At the r2SCAN level, YbCd (Pm-3m) shows an Yb 5d contribution to N(EF) in states per eV per Yb atom of 0.71, an Yb 4f contribution to N(EF) in states per eV per Yb atom of 0.99 and a Cd 4d contribution to N(EF) in states per eV per Cd atom of 0.008. At the r²SCAN+rVV10 level, monoclinic NbCl5 (P21/c) shows a C11 of 20.2 GPa, a C12 of 9.1 GPa, a C13 of 7.1 GPa, a C22 of 18.8 GPa, a C23 of 9.4 GPa and a C33 of 20.9 GPa. At the r2SCAN level, monoclinic Ca2Ir2Ge2B (C2/m) shows an imaginary dielectric function ε2 (interband only) at 0.5 eV of 18, an imaginary dielectric function ε2 (interband only) at 0.75 eV of 26, an imaginary dielectric function ε2 (interband only) at 1 eV of 21, an imaginary dielectric function ε2 (interband only) at 1.25 eV of 14, an imaginary dielectric function ε2 (interband only) at 1.5 eV of 18 and an imaginary dielectric function ε2 (interband only) at 2 eV of 11. According to r2SCAN, hexagonal YNiZn (P-62m) has a worst-axis ρ0λ of 19.3 ×10⁻¹⁶ Ω m². At the r²SCAN+U level, SrLa7Mn8O24 (Pm-3m) shows a μ_0M_s of 0.76 T and a spin polarization at the Fermi level of 100 %. According to r²SCAN+U+rVV10, triclinic Cu2HgI5 (P1) has a Cu 3d contribution to N(EF) in states per eV per Cu atom of 0.23, a Hg 5d contribution to N(EF) in states per eV per Hg atom of 0.011 and an I 5p contribution to N(EF) in states per eV per I atom of 0.31. At the r2SCAN level, tetragonal CaFeCoC2 (I-4m2) shows an unscreened Drude plasma frequency ħω_p of 3.71 eV, a lowest unscreened intraband plasma energy over electric-field directions of 3.20 eV, a lowest volume plasmon energy Ep of 11.89 eV, a solar absorptance of an opaque sample of 54 %, a VLT (10 nm film) of 31 % and a hyperbolic bandwidth of 0.00 eV. At the r2SCAN level, PrNiGa (Pnma) shows a modulus of elasticity in shear of 30.9 GPa, an elastic modulus (E) of 82.4 GPa, a Poisson ratio of 0.33, a density of 7.75 g/cm^3, a hydrostatic bulk modulus of 82.3 GPa and a universal anisotropic index of 0.35. According to r2SCAN, hexagonal Mg4Ir2InSn (P-6m2) has a worst-axis ρ0λ of 18.7 ×10⁻¹⁶ Ω m². At the r²SCAN+U level, orthorhombic Sr2YCu2FeO7 (Ima2) shows an electron mass parallel to the c-axis of 0.72 mₑ and an electron effective mass along [010] of 0.73 mₑ. At the r2SCAN level, PdAuZn5 (P4/mmm) shows a ΔHf of -0.23 eV atom⁻¹. At the r2SCAN level, VCoIr2 (P4/mmm) shows a real part of the dielectric constant at a wavelength of 633 nm of -4.8 and an absorptive part ε2 of the complex permittivity for 633 nm light of 48. At the r2SCAN level, Ba2CuGe3 (Fmmm) shows a color coordinate L* of 71, an a* value of 0.00, a b* value of 4 and a chroma in the CIE L*a*b* colour space of 4. According to r2SCAN, tetragonal Ti2CrNiIr2Al2 (P-4m2) has a Ti local moment of -0.28 Bohr magnetons, a Cr local moment of 2.18 Bohr magnetons and a Ni local moment of -0.61 Bohr magnetons. According to r2SCAN, cubic Cu3CrS4 (P-43m) has a color coordinate L* of 64, an a* value of -7, a b* value of -4 and a chroma in the CIE L*a*b* colour space of 8. According to r²SCAN+rVV10, rhombohedral La7FeBr12 (R-3) has a 5d orbital population per La atom (occupied states) of 1.9, a La 5d-band center vs. VBM (occupied states) of -3.09 eV, a 4f orbital population per La atom (occupied states) of 0.2, a La 4f-band center vs. VBM (occupied states) of -2.44 eV, a 3d orbital population per Fe atom (occupied states) of 6.9 and a Fe 3d-band center vs. VBM (occupied states) of -1.55 eV.